Calculated properties

8H-Ba2CrTaO6, (10-12) slab; r2SCAN+U (remark: perhaps lowered by a distortion); surface energy σ: 1.4 J m⁻²
GaCrO3 (gallium chromium oxide) (space group #15), (100) slab; r2SCAN; surface energy σ: 1.3 J m⁻²
AgPbI3 (silver lead iodide) (space group #36), (041) slab; r2SCAN+rVV10; surface energy σ: 0.2 J m⁻²
MgCdSe2 (magnesium cadmium selenide) (space group #115), (113) slab; r2SCAN+rVV10; surface energy σ: 0.7 J m⁻²
InGaBi2 (space group P-4m2), (102) surface; r2SCAN+rVV10; surface energy σ: 0.4 J m⁻²
NiIr3Si2 (space group P-4m2), (100) surface, no spin; r2SCAN; surface energy σ: 2.2 J m⁻²
Bi4InSe7 (space group P-3m1), (0001) surface; r2SCAN+rVV10; surface energy σ: 0.1 J m⁻²
H-LaBO3, (10-1) slab; r2SCAN+rVV10; surface energy σ: 0.9 J m⁻²
Sc-Ni-In compound ScNi4In (space group #216), (210) slab, NM calculation; r2SCAN+rVV10; surface energy σ: 2.3 J m⁻²
Ba-Rh-Sn compound Ba2Rh2Sn (space group #15), (100) slab; r2SCAN+rVV10; surface energy σ: 0.8 J m⁻²
Li-Y-Mg compound Li3YMg4 (space group #123), (100) slab; r2SCAN; surface energy σ: 0.8 J m⁻²
Mg4Te3Se (space group P-4m2), (113) surface; r2SCAN; surface energy σ: 0.5 J m⁻²
MgCdGe2P4 (space group #82), (116) slab; r2SCAN+rVV10; surface energy σ: 1.0 J m⁻²
BiInTe (bismuth indium telluride) (space group #164), (0001) slab; r2SCAN; surface energy σ: 0.0 J m⁻²
Li4MnSn2Se7 (lithium manganese tin selenide) (space group #9), (33-2) slab; r2SCAN; surface energy σ: 0.4 J m⁻²
CaZn4Se5 (calcium zinc selenide) (space group #156), (21-30) slab; r2SCAN; surface energy σ: 0.3 J m⁻²
layered LiNbO2, (0001) slab; r2SCAN; surface energy σ: 1.1 J m⁻²
Ag2CdSnTe4 (silver cadmium tin telluride) (space group #121), (102) slab; r2SCAN+rVV10; surface energy σ: 0.4 J m⁻²
cubic antiperovskite Ca3PN, (100) slab; r2SCAN (remark: may be polar); surface energy σ: 1.1 J m⁻²
PdS (palladium sulfide) (space group #131), (201) slab; r2SCAN; surface energy σ: 0.8 J m⁻²
Y3ScO6 (yttrium scandium oxide) (space group #146), (0001) slab; r2SCAN+rVV10; surface energy σ: 1.8 J m⁻²
Mg2InSbO6 (space group R3), (2-1-16) surface; r2SCAN (remark: may be polar); surface energy σ: 1.7 J m⁻²
CaLuMn4Si4 (calcium lutetium manganese silicide) (space group #123), (001) slab; r2SCAN; surface energy σ: 1.4 J m⁻²
Ni3Pt2B2 (nickel platinum boride) (space group #12), (201) slab, NM calculation; r2SCAN; surface energy σ: 1.9 J m⁻²